Simulation summary

The Mn_Cu-F_i pair in CuAl2 (copper dialuminide) (I4/mcm) (theta phase, supercell of 96 atoms when defect-free) was studied in r²SCAN, where its Mn-F distance (in the most stable configuration found) equals 3.31 Å.